interstitial O at the asymmetric 35.4° grain boundary (1 -4 1)/(-11 -4 5) (Σ27) in bcc Mo, site ranked 3 of 87 from the most stable by a learned potential, 0.79 solute atoms per nm²; DFT-r2SCAN (remark: not checked against measurements); segregation energy vs. lowest-energy bulk site in Mo (E$_{seg}$ < 0: bound) -2.49 eV